Computed values

r2SCAN ΔSCF run on non-crystalline In–Ga–Zn oxide with [In]:[Ga]:[Zn] = 2:3:1, In atom (neighbours O at 2.08, 2.10, 2.11, 2.13 and 2.16 Å; nearest metal Ga at 2.88 Å), defect-free, quenched sample 8 (remark: not checked against measurements; a learned potential made the glass) finished: In 3d BE shift vs. mean In BE of the defect-free film = -0.29 eV
LAK ΔSCF on r2SCAN geometries run on non-crystalline In–Ga–Zn oxide with [In]:[Ga]:[Zn] = 2:1:3, In atom (with a share of the trapped electrons; neighbours O at 2.20, 2.22, 2.23 and 2.48 Å; nearest metal Ga at 2.67 Å; 2.86 Å from the defect) at interstitial H (charge -1; as a hydroxyl; nearest metals In at 2.5 Å, In at 2.5 Å, Zn at 2.9 Å, In at 2.9 Å and Zn at 3.0 Å) (remark: not checked against measurements; a learned potential made the glass; metals trap two of the electrons, and in HSE06 such forms are almost never as stable as charge +1; includes a lasting rearrangement of the glass; without the cell's charged background, about 0.2 eV higher per unit of positive charge) finished: In 3d BE shift vs. mean In BE of the defect-free film = -0.04 eV
r2SCAN ΔSCF run on non-crystalline In–Ga–Zn oxide with [In]:[Ga]:[Zn] = 3:1:1, In atom (with a share of the trapped electrons; neighbours O at 2.16, 2.17 and 2.22 Å; nearest metal In at 3.04 Å; 2.89 Å from the defect) at interstitial H (charge -1; as a hydroxyl; nearest metals Ga at 2.4 Å, Zn at 2.5 Å, In at 2.6 Å, In at 2.8 Å and In at 2.9 Å) (remark: not checked against measurements; a learned potential made the glass; it may ionize in a larger cell; metals trap two of the electrons, and in HSE06 such forms are almost never as stable as charge +1; includes a lasting rearrangement of the glass; without the cell's charged background, about 0.2 eV higher per unit of positive charge) finished: In 3d BE shift vs. mean In BE of the defect-free film = -0.39 eV
LAK ΔSCF on r2SCAN geometries run on non-crystalline In–Ga–Zn oxide with [In]:[Ga]:[Zn] = 10:1:1, In atom (with a share of the trapped electrons; neighbours O at 2.12, 2.12, 2.23 and 2.23 Å; nearest metal In at 2.88 Å; 3.61 Å from the defect) at an O vacancy (charge 0; the missing O was bonded to 3 In; nearest metals In at 2.1 Å, In at 2.2 Å, In at 2.8 Å, In at 3.6 Å and In at 3.6 Å) (remark: not checked against measurements; a learned potential made the glass; it may ionize in a larger cell; includes a lasting rearrangement of the glass) finished: In 3d BE shift vs. mean In BE of the defect-free film = -0.21 eV
r2SCAN ΔSCF run on amorphous indium zinc oxide with an atomic In:Zn ratio of 1:3, In atom (neighbours O at 2.06, 2.08, 2.10, 2.18 and 2.30 Å; nearest metal Zn at 3.04 Å), defect-free, quenched sample 5 (remark: not checked against measurements; a learned potential made the glass) finished: In 3d BE shift vs. mean In BE of the defect-free film = 0.00 eV
r2SCAN ΔSCF run on non-crystalline In–Ga–Zn oxide with [In]:[Ga]:[Zn] = 1:1:2, In atom (with a share of the trapped electrons; neighbours O at 2.13, 2.18, 2.31, 2.39 and 2.46 Å; nearest metal Zn at 2.77 Å; 3.63 Å from the defect) at interstitial H (charge -1; as a hydroxyl; nearest metals Zn at 2.4 Å, Zn at 2.4 Å, Zn at 2.5 Å, Zn at 2.8 Å and In at 2.9 Å) (remark: not checked against measurements; a learned potential made the glass; it may ionize in a larger cell; metals trap two of the electrons, and in HSE06 such forms are almost never as stable as charge +1; includes a lasting rearrangement of the glass; without the cell's charged background, about 0.2 eV higher per unit of positive charge) finished: In 3d BE shift vs. mean In BE of the defect-free film = -1.03 eV
LAK ΔSCF on r2SCAN geometries run on non-crystalline In–Ga–Zn oxide with [In]:[Ga]:[Zn] = 1:3:6, In atom (neighbours O at 2.05, 2.08, 2.16, 2.22 and 2.22 Å; nearest metal Zn at 2.97 Å; 2.37 Å from the defect) at an O vacancy (charge +2; the missing O was bonded to 1 In and 3 Zn; nearest metals Zn at 2.2 Å, Zn at 2.2 Å, Zn at 2.3 Å, In at 2.4 Å and Zn at 3.0 Å) (remark: not checked against measurements; a learned potential made the glass; includes a lasting rearrangement of the glass; without the cell's charged background, about 0.2 eV higher per unit of positive charge) finished: In 3d BE shift vs. mean In BE of the defect-free film = 0.19 eV
r2SCAN ΔSCF run on non-crystalline In–Ga–Zn oxide with [In]:[Ga]:[Zn] = 5:1:6, In atom (with a share of the trapped electrons; neighbours O at 2.11, 2.14, 2.23 and 2.51 Å; nearest metal Zn at 2.83 Å; 1.56 Å from the defect) at an O vacancy with one H 3.3 Å away (charge -1; as H on metal; the missing O was bonded to 2 In and 2 Zn; the metals nearest to the vacant site are In at 1.6 Å, Zn at 1.8 Å, Zn at 2.0 Å, Zn at 2.3 Å and Zn at 3.6 Å) (remark: not checked against measurements; a learned potential made the glass; it may ionize in a larger cell; metals trap two of the electrons, and in HSE06 such forms are almost never as stable as charge +1; without the cell's charged background, about 0.2 eV higher per unit of positive charge) finished: In 3d BE shift vs. mean In BE of the defect-free film = -0.33 eV
r2SCAN ΔSCF run on wurtzite gallium nitride, substitutional In impurity at the Ga site complexed with a substitutional Si impurity at the Ga site, charge +1, atom: In with 4 N at 2.10 to 2.15 Å, part of the defect (remark: such values missed their lab check, which had only other elements) finished: In 3d core-level shift with respect to In_Ga in the 0 charge state = 0.51 eV, In 3d initial-state CLS vs. In_Ga (q = 0) = 0.50 eV, core-hole screening contribution to the In 3d binding-energy shift with respect to substitutional In_Ga with charge 0 = 0.01 eV
HSE06 ΔSCF on r2SCAN geometries run on amorphous indium gallium oxide with an atomic In:Ga ratio of 1:1, In atom (with a share of the trapped electrons; neighbours O at 2.14, 2.22, 2.23, 2.25 and 2.42 Å; nearest metal Ga at 2.64 Å; 2.36 Å from the defect) at an O vacancy holding one H (charge -1; as H on metal; the missing O was bonded to 3 In and 1 Ga; nearest metals Ga at 1.5 Å, In at 2.4 Å, In at 2.4 Å, In at 2.5 Å and Ga at 3.6 Å) (remark: not checked against measurements; a learned potential made the glass; it may ionize in a larger cell; metals trap two of the electrons, and in HSE06 such forms are almost never as stable as charge +1; without the cell's charged background, about 0.2 eV higher per unit of positive charge) finished: In 3d BE shift vs. mean In BE of the defect-free film = -0.55 eV
r2SCAN ΔSCF run on amorphous indium gallium oxide with an atomic In:Ga ratio of 1:5, In atom (with a share of the trapped electrons; neighbours O at 2.14, 2.20 and 2.22 Å; nearest metal Ga at 2.70 Å; 2.21 Å from the defect) at an O vacancy holding one H (charge -1; as H on metal; the missing O was bonded to 1 In and 2 Ga; nearest metals Ga at 1.6 Å, Ga at 2.0 Å, In at 2.2 Å, Ga at 3.3 Å and Ga at 3.3 Å) (remark: not checked against measurements; a learned potential made the glass; metals trap two of the electrons, and in HSE06 such forms are almost never as stable as charge +1; without the cell's charged background, about 0.2 eV higher per unit of positive charge) finished: In 3d BE shift vs. mean In BE of the defect-free film = -0.41 eV
HSE06 ΔSCF run on a-HfO₂/a-In₃GaZn₂O₈ stack, In atom (bonded to 5 O at 2.02 to 2.20 Å; 2.9 Å from the defect's centre; 1.1 Å into the amorphous In3GaZn2O8 from the interface) at interstitial O (charge 0; 1.0 Å into the amorphous HfO2 from the interface) in a stack (remark: atoms' shifts narrowly missed their lab check; one small model of the interface) finished: In 3d CLS vs. the same atom with the defect absent = -0.04 eV
r2SCAN ΔSCF run on non-crystalline In–Ga–Zn oxide with [In]:[Ga]:[Zn] = 1:2:1, In atom (with a share of the trapped electrons; neighbours O at 2.08, 2.17, 2.29 and 2.38 Å; nearest metal Ga at 2.71 Å; 4.93 Å from the defect) at interstitial H (charge -1; as a hydroxyl; nearest metals Ga at 2.4 Å, Ga at 2.5 Å, In at 3.1 Å, Ga at 3.3 Å and Ga at 3.3 Å) (remark: not checked against measurements; a learned potential made the glass; metals trap two of the electrons, and in HSE06 such forms are almost never as stable as charge +1; includes a lasting rearrangement of the glass; without the cell's charged background, about 0.2 eV higher per unit of positive charge) finished: In 3d BE shift vs. mean In BE of the defect-free film = -0.26 eV
r2SCAN ΔSCF run on amorphous indium gallium oxide with an atomic In:Ga ratio of 2:1, In atom (neighbours O at 2.10, 2.14, 2.16, 2.16, 2.18 and 2.24 Å; nearest metal Ga at 3.07 Å), defect-free, quenched sample 3 (remark: not checked against measurements; a learned potential made the glass) finished: In 3d BE shift vs. mean In BE of the defect-free film = -0.36 eV
r2SCAN ΔSCF run on amorphous In-Zn oxide (In:Zn = 2:1), In atom (with a share of the trapped electrons; neighbours O at 2.10, 2.12, 2.15 and 2.16 Å; nearest metal In at 2.80 Å; 2.28 Å from the defect) at an O vacancy (charge 0; the missing O was bonded to 3 In; nearest metals In at 1.7 Å, In at 2.3 Å, In at 2.5 Å, In at 3.0 Å and In at 3.2 Å) (remark: not checked against measurements; a learned potential made the glass; the structure isn't a minimum in HSE06) finished: In 3d BE shift vs. mean In BE of the defect-free film = -0.11 eV
HSE06 ΔSCF on r2SCAN geometries run on amorphous In-Ga-Zn oxide (In:Ga:Zn = 3:2:1), In atom (neighbours O at 2.07, 2.17, 2.18 and 2.28 Å; H at 1.75 Å; nearest metal Ga at 3.22 Å; 1.75 Å from the defect) at interstitial H (charge -1; as H on metal; nearest metals In at 1.8 Å, Ga at 2.5 Å, Zn at 2.7 Å, In at 3.0 Å and Ga at 3.1 Å) (remark: not checked against measurements; a learned potential made the glass; usually not the lowest form at this charge; without the cell's charged background, about 0.2 eV higher per unit of positive charge) finished: In 3d BE shift vs. mean In BE of the defect-free film = -0.25 eV
r2SCAN ΔSCF run on non-crystalline In–Ga–Zn oxide with [In]:[Ga]:[Zn] = 4:1:1, In atom (with a share of the trapped electrons; neighbours O at 2.04, 2.10, 2.29 and 2.36 Å; nearest metal In at 2.66 Å; 2.27 Å from the defect) at an O vacancy (charge 0; the missing O was bonded to 3 In; nearest metals In at 1.5 Å, In at 2.3 Å, In at 2.8 Å, In at 3.8 Å and In at 3.9 Å) (remark: not checked against measurements; a learned potential made the glass; includes a lasting rearrangement of the glass) finished: In 3d BE shift vs. mean In BE of the defect-free film = 0.13 eV